DFT results

* wurtzite AlN, Mn dopant on an Al site (MnAl), charge 0, spin 2, about C3v symmetry, nucleus: Al with 4 N at 1.89 to 1.90 Å, 3.06 Å from the atom with the most spin, mean of 3 alike: HSE06 ²⁷Al C_Q 1.75 MHz, η 0.50, integrated spin magnetization in the atom's Voronoi volume 0.003 electrons, local s-channel spin population (PAW-sphere projection) 0.001 electrons, d contribution to the site's PAW-sphere spin magnetisation 0.001 electrons
* corundum (Al2O3), complex formed by a Mg dopant on an Al site and a Zr dopant on an Al site (MgAl–ZrAl), charge -1, spin 1/2, about C1 symmetry, nucleus: Al with 6 O at 1.84 to 2.01 Å, 3.52 Å from the atom with the most spin: HSE06 ²⁷Al C_Q -5.90 MHz, η 0.35, integrated spin magnetization in the atom's Voronoi volume 0.005 electrons, local s-channel spin population (PAW-sphere projection) 0.002 electrons, p-projected spin magnetization within the atom's PAW sphere 0.002 electrons, d contribution to the site's PAW-sphere spin magnetisation 0.001 electrons